DFT results

| Compound | Symmetry | Method | Result |
|---|---|---|---|
| Mg2Ag5Al | No. 55 | r²SCAN | imaginary part of the dielectric constant due to interband transitions at 3 eV 7.5; imaginary part of the dielectric constant due to interband transitions at 5 eV 2.7 |
| Ag5Br2F5 | P-1 | r²SCAN shifted to the HSE06 gap | calculated excess of the optical onset over the energy gap 0.01 eV; direct optical absorption onset E_onset at 10 μm⁻¹ 0.61 eV; α at 589 nm (direct transitions only) 21 per μm; η_max of an ideal 0.5 μm thick solar cell (direct transitions only) 17.1 % |
| Ag3As | No. 139 | r²SCAN | worst-axis ρ0λ 18.3 ×10⁻¹⁶ Ω m² |
| Zr2NiIr | No. 31 | r²SCAN | B0 163 GPa |